{"formula": "bare monoclinic HfO2(-111)", "case": "Cl atom (bonded to 2 Hf of the surface) of reacted SiCl4 (split into Cl3Si (on Hf and O) and Cl (on Hf)), coverage 0.76 per nm²", "xc": "r2SCAN+rVV10", "remark": "other products may be lower", "shortest Cl–Hf bond length to the surface [angstrom]": 2.60, "distance from Cl to the farthest surface Hf atom bonded to it [angstrom]": 2.91, "height above the topmost non-hydrogen atom of the adsorbate-free surface [angstrom]": 0.9}